First-principles data

At the r²SCAN+rVV10//rev-vdW-DF2 level, the reaction CH3C(CH)(CH3)N* → CH3C(CH)CH3* + N* on Si-terminated hexagonal MoSi2(10-11) (remark: the same calculation in rev-vdW-DF2 missed its lab check) shows an activation energy (Ea) relative to the adsorbed reactant state of 1.02 eV.